Computed values

1. interstitial H near the interfaces of the HfO2/SiO2 stack on Si(001), 0.5 Å into the amorphous SiO2 from interface 4, the lower (001) face of Si against SiO2, bonded to 1 O at charge +1, bonded to 1 Si at charge -1: DFT-HSE06 (remark: one site in one model; one charge is only metastable; its rebonding leaves an atom further out short of a bond; its depth differs with its charge; this method missed its lab check) Et − Ev (+1/0), Si 1.22 eV, energy from the +1/0 defect level up to the conduction band minimum of silicon -0.09 eV, defect level (+1/0) above EV of a-HfO2 4.43 eV, E_CBM(a-HfO2) − ε(+1/0) 1.12 eV, defect level (+1/0) above EV of a-SiO2 5.00 eV, E_CBM(a-SiO2) − ε(+1/0) 2.47 eV
2. Pt on Si's site with added H near the interface of SiO2 on Si(001) (model 3), 3.4 Å into the Si from interface 1: DFT-HSE06 (remark: one site in one model; one charge is only metastable; not checked against measurements) Et − Ev (-1/-2), Si 1.37 eV